Formula  Symmetry  System  Method  Total magnetic moment per cell [μ_B]  Maximum local spin moment [μ_B]
monoclinic AlGa<sub>2</sub>Sc<sub>3</sub>N<sub>6</sub>  Cm, monoclinic  neutral Sc vacancy (V<sub>Sc</sub>) (site 1 of 3), 36-atom cell  r²SCAN+rVV10  2.999  0.631